Computed values

Crystal & Space group & Method & Shear elastic modulus [GPa] & Young's modulus (Y) [GPa] & Poisson's ratio σ & Calculated density [g/cm³] & Bulk modulus B [GPa] & Universal anisotropic index & measured \\
\hline
La3Ni4In2 & C2/m & DFT-r2SCAN & 21.5 & 59.0 & 0.37 & 7.58 & 76.3 & 1.2 & - \\
Rh3InPbS2 & R-3m & DFT-r2SCAN & 53.5 & 137 & 0.28 & 8.97 & 104 & 0.11 & - \\
Sr3InP3 & Cmce & r2SCAN+rVV10 & 21.3 & 56.0 & 0.31 & 3.95 & 49.4 & 0.87 & Sr3InP3 (orthorhombic, Pnma): density 4.06 g/cm³ (X-ray density) \\
Ni2Ge & Pmmn & DFT-r2SCAN & 58.1 & 157 & 0.35 & 8.96 & 165 & 1.4 & - \\
BaAgTeCl & P4/nmm & r2SCAN+rVV10 & 14.1 & 37.6 & 0.34 & 5.93 & 38.4 & 0.51 & - \\
ZrNiAl-type YbPdSn & - & DFT-r2SCAN & 30.8 & 82.6 & 0.34 & 10.2 & 84.4 & 1.7 & - \\
MgNb2V2O8 & C2 & r2SCAN+U & 42.4 & 111 & 0.31 & 4.38 & 80.2 & 1.5 & - \\
NbFeNiRh & Pmmm & DFT-r2SCAN & 109 & 280 & 0.28 & 9.71 & 215 & 0.71 & - \\